## 3C-GaP, Tc on Ga's site, charge -1, spin 1/2, about C3v symmetry, nucleus: Ga with 4 P at 2.34 to 2.37 Å, 3.93 Å from the atom with the most spin, mean of 3 alike
DD-PBE0 on HSE06 geometries results
remark: the isotropic part lacks core polarization
isotropic ⁶⁹Ga hyperfine coupling a: 256 MHz
axial ⁶⁹Ga hyperfine coupling b (A∥ = a + 2b): 6.71 MHz